Simulation summary

Crystal & Symmetry & System & Theory & Remark & Calculated direct band gap [eV] \\
\hline
ordered Cd$_{0.5}$Zn$_{0.5}$O & P3m1 & (0001) in-plane biaxial strain of +0.75% & DFT-LDA & doubtful: the gap is so narrow that the bands may be crossed or inverted & 0.019 \\